Calculated properties

(110) In₂Si₂O₇ surface (C2/m), 10.3 Å thick film | DFT (LDA) | surface energy: 1.09 J/m²
(110) WMoN surface (P2/m), 4.9 Å thick film | DFT-PBE | surface energy: 1.68 J/m²
(110) MoSi2-type Au₂Al surface, 7.0 Å thick film | DFT-PBE (remark: doubtful: it includes the strain energy of another functional's geometry) | surface energy: 0.77 J/m²
(010) Li₂CuO₂ surface (Immm), 3.7 Å thick film | DFT-PBE | surface energy: 0.73 J/m²
(11-20) CoAgCu surface (P3m1), 5.3 Å thick film | EAM (force field) (remark: not the ground state) | surface energy: 1.42 J/m²
(001) YB₁₂ surface (Fm-3m), 7.5 Å thick film | DFT-r2SCAN (remark: doubtful: it includes the strain energy of another functional's geometry) | surface energy: 3.94 J/m²
(11-20) GaAlNP surface (P3m1), 7.0 Å thick film | PBE+D3(BJ) (remark: doubtful: it includes the strain energy of another functional's geometry) | surface energy: 0.62 J/m²
Ag2NiSn (P4/nmm), (100) surface, 6.2 Å film | DFT-PBEsol | surface energy: 1.14 J/m²
monoclinic Y2O3 (C2/m), (100) surface, 11.3 Å film | DFT-PBEsol | surface energy: 1.23 J/m² [experiment: Y2O3 (monoclinic, C2/m): mean surface energy 2.78 J/m² (surface enthalpy)]
hcp Au (P63/mmc), (0001) surface, 7.3 Å film | PET-MAD-S 1.6 (machine-learned potential) | surface energy: 0.74 J/m² [experiment: Au (Fm-3m): mean surface energy 1.41 J/m² (near melting point)]
(100) HfTiO₄ surface (P2₁), 4.9 Å thick film | DFT-PBE | surface energy: 1.11 J/m²
(110) VNiP surface (F-43m), 7.6 Å thick film | DFT-PBEsol | surface energy: 1.57 J/m²
(110) c-BN surface, 11.5 Å thick film | DFT-r2SCAN (remark: doubtful: it includes the strain energy of another functional's geometry) | surface energy: 2.95 J/m²
(100) Mg₄CdS₅ surface (I-4m2), 8.1 Å thick film | PET-OMAD-S (machine-learned potential) | surface energy: 0.56 J/m²
orthorhombic NiGe (Pnma), (010) surface, 6.9 Å film | MACE-MPA-0 (machine-learned potential) | surface energy: 1.34 J/m²
beta-tin Si (I41/amd), (110) surface, 11.8 Å film | WC (remark: doubtful: it includes the strain energy of another functional's geometry) | surface energy: 1.29 J/m² [experiment: Si (Fd-3m): surface energy 1.81 J/m² (single crystal, (110) face, double cantilever beam)]